First-principles data

Formula  Case  Method  Remark  XPS chemical shift of Cu 2p3/2 from the substrate component [eV]
clean Cu2O(111) slab  surface Cu atom (bonded to O; 2.8 Å below the adsorbate-free surface's top heavy atom) beside the adsorbed product of the step HfCl4 → HfCl3* + Cl*, adsorbate coverage of 0.81 per nm²  PBEsol ΔSCF on r2SCAN+rVV10 geometries  its lab check passed, but had no case like this; another termination may be more stable; the surface is metastable, as it has a lower form; the product may have lower forms; less sure, as electrons probably drifted into a level that the hole pulls down; less sure for a transition metal in a compound  -0.03